DFT results

Formula	Space group	Case	Method	Remark	Result
cobalt (Co)	P6₃/mmc, #194	nitrogen diffusing interstitially, ferromagnetic, in the fastest direction, within the (001) plane, under 1 bar of N2, as if the solution stayed dilute and no compound formed	RPBE + harmonic transition-state theory	this method missed its lab check on diffusivities	log₁₀[Φ/(atoms m⁻¹ s⁻¹)] at 100 °C -10.1; log₁₀[Φ/(atoms m⁻¹ s⁻¹)] at 400 °C 2.5; log₁₀[Φ/(atoms m⁻¹ s⁻¹)] at 800 °C 8.5
platinum (Pt)	Fm3̄m, #225	boron diffusing interstitially, in 1 bar B₂H₆ + 1 bar H₂, dilute limit assumed, compound phases excluded	RPBE + harmonic transition-state theory on rescaled r²SCAN geometries and vibrations	the same calculation in r2SCAN missed its lab check on diffusivities; run without spin, though r2SCAN would give the crystal moments; beyond the dilute limit, so only a formal value	log₁₀[Φ/(atoms m⁻¹ s⁻¹)] at 100 °C 18.5; log₁₀[Φ/(atoms m⁻¹ s⁻¹)] at 400 °C 22.7; log₁₀[Φ/(atoms m⁻¹ s⁻¹)] at 800 °C 24.7
titanium mononitride (TiN)	Fm3̄m, #225	boron diffusing interstitially, in 1 bar B₂H₆ + 1 bar H₂, dilute limit assumed, compound phases excluded	PBEsol + harmonic transition-state theory on rescaled r²SCAN geometries and vibrations	not checked against measurements	log₁₀[Φ/(atoms m⁻¹ s⁻¹)] at 100 °C -51.9; log₁₀[Φ/(atoms m⁻¹ s⁻¹)] at 400 °C -16.4; log₁₀[Φ/(atoms m⁻¹ s⁻¹)] at 800 °C 0.1
PtAl2	Fm-3m	Cl migration by the interstitial mechanism, under 1 bar of Cl2, as if the solution stayed dilute and no compound formed	PBEsol + harmonic transition-state theory on rescaled r²SCAN geometries and vibrations	not checked against measurements; a lower, broken-up form of the interstitial isn't counted; an unconverged hop may be higher; the barrier differs much at the rougher settings that chose the path	log₁₀[Φ/(atoms m⁻¹ s⁻¹)] at 100 °C -15.1; log₁₀[Φ/(atoms m⁻¹ s⁻¹)] at 400 °C -0.2; log₁₀[Φ/(atoms m⁻¹ s⁻¹)] at 800 °C 6.8
titanium diboride (TiB₂)	P6/mmm, #191	oxygen diffusing interstitially, along the fastest axis, parallel to the (001) plane, H₂O and H₂ partial pressures of 1 bar each, dilute-solution approximation, compound formation neglected	PBEsol + harmonic transition-state theory on rescaled r²SCAN geometries and vibrations	not checked against measurements	log₁₀[Φ/(atoms m⁻¹ s⁻¹)] at 100 °C -55.8; log₁₀[Φ/(atoms m⁻¹ s⁻¹)] at 400 °C -22.1; log₁₀[Φ/(atoms m⁻¹ s⁻¹)] at 800 °C -6.3
nickel (Ni)	Fm3̄m, #225	chlorine diffusing interstitially, FM order, Cl₂ atmosphere at 1 bar, ideal dilute solution model, compound phases excluded	r²SCAN + harmonic transition-state theory on rescaled RPBE geometries and vibrations	not checked against measurements; this functional tends to overestimate metals' moments	log₁₀[Φ/(atoms m⁻¹ s⁻¹)] at 100 °C -55.6; log₁₀[Φ/(atoms m⁻¹ s⁻¹)] at 400 °C -22.9; log₁₀[Φ/(atoms m⁻¹ s⁻¹)] at 800 °C -7.7
vanadium aluminum carbide (V₂AlC)	P6₃/mmc, #194	hydrogen diffusing interstitially, without tunneling correction, along the fastest diffusion direction, parallel to the (001) plane, p(H₂) = 1 bar, dilute-solution approximation, compound formation ignored	r²SCAN + harmonic transition-state theory	not checked against measurements	log₁₀[Φ/(atoms m⁻¹ s⁻¹)] at 100 °C 9.0; log₁₀[Φ/(atoms m⁻¹ s⁻¹)] at 400 °C 13.4; log₁₀[Φ/(atoms m⁻¹ s⁻¹)] at 800 °C 15.5
TiSi2	Fddd	B migration by the interstitial mechanism, with a the shortest axis and c the longest, in the fastest direction, along [010], under 1 bar each of B2H6 and H2, as if the solution stayed dilute and no compound formed	r²SCAN + harmonic transition-state theory	not checked against measurements	log₁₀[Φ/(atoms m⁻¹ s⁻¹)] at 100 °C -2.3
iridium (Ir)	Fm3̄m, #225	nitrogen diffusing interstitially, at 1 bar N₂, assuming a dilute solution and no compound formation	r²SCAN+rVV10 + harmonic transition-state theory on rescaled r²SCAN geometries and vibrations	the same calculation in r2SCAN missed its lab check on diffusivities	log₁₀[Φ/(atoms m⁻¹ s⁻¹)] at 100 °C -51.9; log₁₀[Φ/(atoms m⁻¹ s⁻¹)] at 400 °C -20.6; log₁₀[Φ/(atoms m⁻¹ s⁻¹)] at 800 °C -6.1
tantalum mononitride (TaN)	P6̄2m, #189	fluorine diffusing interstitially, F kicks out N and occupies its site en route, parallel to [001], the direction of fastest transport, in 1 bar F₂, dilute-solution approximation, ignoring compound precipitation	RPBE + harmonic transition-state theory on rescaled r²SCAN geometries and vibrations	not checked against measurements; a lower path may have been missed	log₁₀[Φ/(atoms m⁻¹ s⁻¹)] at 400 °C -10.0; log₁₀[Φ/(atoms m⁻¹ s⁻¹)] at 800 °C 0.5
intermetallic Ru₂Al₃	I4/mmm, #139	chlorine diffusing interstitially, (001) in-plane, fastest direction overall, Cl₂ gas at 1 bar, extrapolated from infinite dilution assuming no compound forms	r²SCAN + harmonic transition-state theory	not checked against measurements; reaching this path from the most stable site may cost more	log₁₀[Φ/(atoms m⁻¹ s⁻¹)] at 100 °C -64.1; log₁₀[Φ/(atoms m⁻¹ s⁻¹)] at 400 °C -27.9; log₁₀[Φ/(atoms m⁻¹ s⁻¹)] at 800 °C -11.0
trinickel silicide (Ni₃Si)	Pm3̄m, #221	boron diffusing interstitially, in 1 bar B₂H₆ + 1 bar H₂, dilute limit assumed, compound phases excluded	r²SCAN+rVV10 + harmonic transition-state theory on rescaled r²SCAN geometries and vibrations	not checked against measurements; beyond the dilute limit, so only a formal value	log₁₀[Φ/(atoms m⁻¹ s⁻¹)] at 400 °C 10.5; log₁₀[Φ/(atoms m⁻¹ s⁻¹)] at 800 °C 17.1
zirconium (Zr)	P6₃/mmc, #194	hydrogen diffusing interstitially, tunneling neglected, fastest direction, almost isotropic, at 1 bar H₂, assuming a dilute solution and no compound formation	r²SCAN+rVV10 + harmonic transition-state theory on rescaled r²SCAN geometries and vibrations	the same calculation in r2SCAN missed its lab check on activation energies; beyond the dilute limit, so only a formal value	log₁₀[Φ/(atoms m⁻¹ s⁻¹)] at 100 °C 20.4; log₁₀[Φ/(atoms m⁻¹ s⁻¹)] at 400 °C 20.0; log₁₀[Φ/(atoms m⁻¹ s⁻¹)] at 800 °C 19.8
intermetallic ScAl	Pm3̄m, #221	hydrogen diffusing interstitially, 1 × 10⁵ Pa H₂, excl. tunneling, ideal dilute solution assumed with no compound forming	r²SCAN + harmonic transition-state theory	not checked against measurements	log₁₀[Φ/(atoms m⁻¹ s⁻¹)] at 100 °C 12.6; log₁₀[Φ/(atoms m⁻¹ s⁻¹)] at 400 °C 15.7; log₁₀[Φ/(atoms m⁻¹ s⁻¹)] at 800 °C 17.2
TiSi	Pnma	F migration by the interstitial mechanism, in the fastest direction, along [010], under 1 bar each of HF and H2, as if the solution stayed dilute and no compound formed	RPBE + harmonic transition-state theory on rescaled r²SCAN geometries and vibrations	not checked against measurements	log₁₀[Φ/(atoms m⁻¹ s⁻¹)] at 100 °C -27.1; log₁₀[Φ/(atoms m⁻¹ s⁻¹)] at 400 °C -7.3; log₁₀[Φ/(atoms m⁻¹ s⁻¹)] at 800 °C 2.0
ruthenium aluminide (RuAl)	Pm3̄m, #221	fluorine diffusing interstitially, at 1 bar F₂, assuming a dilute solution and no compound formation	r²SCAN + harmonic transition-state theory	not checked against measurements; rough, as the barrier is comparable to kT	log₁₀[Φ/(atoms m⁻¹ s⁻¹)] at 100 °C 4.6; log₁₀[Φ/(atoms m⁻¹ s⁻¹)] at 400 °C 10.6; log₁₀[Φ/(atoms m⁻¹ s⁻¹)] at 800 °C 13.4
IrAl	Pm-3m	S migration by the interstitial mechanism, under 1 bar of S2, as if the solution stayed dilute and no compound formed	r²SCAN + harmonic transition-state theory	not checked against measurements; the real crystal is probably full of vacancies, unlike this ideal one; the small cell strains the interstitial, raising its energy; the small cell strains the saddle, raising its energy	log₁₀[Φ/(atoms m⁻¹ s⁻¹)] at 100 °C -78.6; log₁₀[Φ/(atoms m⁻¹ s⁻¹)] at 400 °C -35.9; log₁₀[Φ/(atoms m⁻¹ s⁻¹)] at 800 °C -16.0
nickel monosilicide (NiSi)	Pnma, #62	chlorine diffusing interstitially, Cl on the Si site with that atom kicked out in the ground state, along the fastest diffusion direction, [010], at 1 bar Cl₂, assuming a dilute solution and no compound formation	r²SCAN + harmonic transition-state theory	not checked against measurements; the small cell strains the interstitial, raising its energy; the small cell strains the saddle, raising its energy; one saddle of the network is mostly a move of host atoms, with an assumed prefactor; an unconverged hop may be higher; a lower path may have been missed; reaching this path from the most stable site may cost more	log₁₀[Φ/(atoms m⁻¹ s⁻¹)] at 100 °C -67.8; log₁₀[Φ/(atoms m⁻¹ s⁻¹)] at 400 °C -29.6; log₁₀[Φ/(atoms m⁻¹ s⁻¹)] at 800 °C -11.9
copper (Cu)	Fm3̄m, #225	oxygen diffusing interstitially, in 1 bar H₂O + 1 bar H₂, dilute limit assumed, compound phases excluded	RPBE + harmonic transition-state theory on rescaled r²SCAN geometries and vibrations	the same calculation in r2SCAN missed its lab check on diffusivities	log₁₀[Φ/(atoms m⁻¹ s⁻¹)] at 100 °C -21.3; log₁₀[Φ/(atoms m⁻¹ s⁻¹)] at 400 °C -2.7; log₁₀[Φ/(atoms m⁻¹ s⁻¹)] at 800 °C 6.2
titanium (Ti)	P6₃/mmc, #194	boron diffusing interstitially, along the fastest axis, parallel to the (001) plane, B₂H₆ and H₂ partial pressures of 1 bar each, dilute-solution approximation, compound formation neglected	r²SCAN+rVV10 + harmonic transition-state theory on rescaled r²SCAN geometries and vibrations	the same calculation in r2SCAN missed its lab check on diffusivities; beyond the dilute limit, so only a formal value	log₁₀[Φ/(atoms m⁻¹ s⁻¹)] at 100 °C 18.6; log₁₀[Φ/(atoms m⁻¹ s⁻¹)] at 400 °C 22.9; log₁₀[Φ/(atoms m⁻¹ s⁻¹)] at 800 °C 25.0
molybdenum (Mo)	Im3̄m, #229	phosphorus diffusing interstitially, at 1 bar P2, assuming a dilute solution and no compound formation	RPBE + harmonic transition-state theory on rescaled r²SCAN geometries and vibrations	not checked against measurements; the barrier differs much at the rougher settings that chose the path	log₁₀[Φ/(atoms m⁻¹ s⁻¹)] at 100 °C -27.9; log₁₀[Φ/(atoms m⁻¹ s⁻¹)] at 400 °C -7.9; log₁₀[Φ/(atoms m⁻¹ s⁻¹)] at 800 °C 1.4
zirconium disilicide (ZrSi₂)	Cmcm, #63	hydrogen diffusing interstitially, tunneling neglected, along the fastest direction [100], p(H₂) = 1 bar, assuming a dilute solution and no compound formation	PBEsol + harmonic transition-state theory on rescaled r²SCAN geometries and vibrations	not checked against measurements	log₁₀[Φ/(atoms m⁻¹ s⁻¹)] at 100 °C 4.1; log₁₀[Φ/(atoms m⁻¹ s⁻¹)] at 400 °C 10.9; log₁₀[Φ/(atoms m⁻¹ s⁻¹)] at 800 °C 14.1
nickel monoaluminide (NiAl)	Pm3̄m, #221	sulfur diffusing interstitially, in 1 bar H₂S + 1 bar H₂, dilute limit assumed, compound phases excluded	r²SCAN + harmonic transition-state theory	not checked against measurements; the small cell strains the saddle, raising its energy	log₁₀[Φ/(atoms m⁻¹ s⁻¹)] at 100 °C -45.5; log₁₀[Φ/(atoms m⁻¹ s⁻¹)] at 400 °C -16.4; log₁₀[Φ/(atoms m⁻¹ s⁻¹)] at 800 °C -2.7
rhodium metal (Rh)	Fm3̄m, #225	chlorine diffusing interstitially, in 1 bar HCl + 1 bar H₂, dilute limit assumed, compound phases excluded	r²SCAN+rVV10 + harmonic transition-state theory on rescaled r²SCAN geometries and vibrations	not checked against measurements; the small cell strains the interstitial, raising its energy; the small cell strains the saddle, raising its energy	log₁₀[Φ/(atoms m⁻¹ s⁻¹)] at 100 °C -85.5; log₁₀[Φ/(atoms m⁻¹ s⁻¹)] at 400 °C -39.8; log₁₀[Φ/(atoms m⁻¹ s⁻¹)] at 800 °C -18.5